Simulation summary

When the short-circuited TaN(111)/Pca2_1-Hf0.5Zr0.5O2(001)/TaN(111) heterostructure with each electrode terminated by its Ta plane (8 cation planes thick, ordered alloy, rock-salt TaN strained to fit the film, abrupt single-domain model, polarization counted from cubic fluorite, with 1 O added for each outermost cation at its top interface, polarized away from the top interface, at the interface that the polarization points away from) is calculated with r²SCAN+rVV10 (remark: not checked against measurements), the density of atomic contacts across the interface between film-side O and electrode-side Ta is 40.4 per nm², the d_min(O_film–Ta_electrode) is 2.08 Å, the average O(film)–Ta(electrode) contact distance is 2.16 Å, the density of atomic contacts across the interface between film-side Hf and electrode-side Ta is 11.4 per nm², the d_min(Hf_film–Ta_electrode) is 3.06 Å and the average Hf(film)–Ta(electrode) contact distance is 3.56 Å.